DFT results

We ran r2SCAN on the (11-20) surface plane of B4YZr (P6/mmm) (d_slab = 8.0 Å) and found that its work function is 3.32 eV.
We ran PBEsol on a (100) surface slab of InPt2Ti2 (thickness t ≈ 7 Å (ordered-cell indices), Au substitution at the outermost Pt sites) and found that its work function is 4.39 eV.